{"compound": "Ni1 Y2 Zn7", "space_group": "No. 115", "system": "v_Zn[0] center (site 5 of 5), 30-atom supercell, elemental reference states", "method": "r²SCAN", "ΔEf [eV]": 1.0}
{"compound": "ordered ZnS₀.₁₂₅Se₀.₈₇₅", "space_group": "No. 160", "system": "Znᵢ[0] center, 48-atom supercell, elemental reference states", "method": "r²SCAN", "ΔEf [eV]": 3.1}
{"compound": "Ca2ZrPd9", "space_group": "P4/mmm", "system": "neutral Pd interstitial, 24-atom cell, from the pure elements", "method": "LDA", "remark": "doubtful: it includes the strain energy of another functional's geometry", "ΔEf [eV]": 0.9}
{"compound": "ordered PbSe₀.₇₅Te₀.₂₅", "space_group": "No. 12", "system": "v_Se[0] center (site 2 of 3), 32-atom supercell, elemental reference states", "method": "r²SCAN", "ΔEf [eV]": 2.6}
{"compound": "BaCa6Mg2", "space_group": "P4/mmm", "system": "neutral Mg vacancy, 36-atom cell, from the pure elements", "method": "PBEsol", "ΔEf [eV]": 0.3}
{"compound": "MgCdS2", "space_group": "R3m", "system": "neutral Mg interstitial, 32-atom cell, from the pure elements", "method": "PET-OMat-S+D3(BJ) (machine-learned potential)", "ΔEf [eV]": 1.5}
{"compound": "Al1 As2 Ga2 N1", "space_group": "No. 8", "system": "v_As[0] center (next to 1 Al and 3 Ga), 36-atom supercell, elemental reference states", "method": "PET-OMat-S (machine-learned potential)", "ΔEf [eV]": 2.5}
{"compound": "Bi1 In1 Mg1", "space_group": "No. 216", "system": "Bi_In[0] center, 24-atom supercell, elemental reference states", "method": "PET-OMAD-S (machine-learned potential)", "ΔEf [eV]": 0.2}
{"compound": "Ca2 Cu1 Ni3 Si2", "space_group": "No. 156", "system": "v_Si[0] center (next to 3 Cu and 3 Ni), 32-atom supercell, elemental reference states", "method": "PBEsol", "ΔEf [eV]": 3.2}
{"compound": "Nb8 Pd1", "space_group": "No. 139", "system": "Nᵢ[0] center, Pd-rich limit, 27-atom supercell", "method": "MACE-MPA-0 (machine-learned potential)", "ΔEf [eV]": -2.2}
{"compound": "Cr6 In1 Si1", "space_group": "No. 200", "system": "v_Si[0] center, 32-atom supercell, elemental reference states", "method": "PBEsol", "ΔEf [eV]": 4.5}
{"compound": "Co4 Fe1 Hf1", "space_group": "No. 216", "system": "Co_Hf[0] center, 24-atom supercell, elemental reference states", "method": "PET-OMat-S (machine-learned potential)", "ΔEf [eV]": 2.0}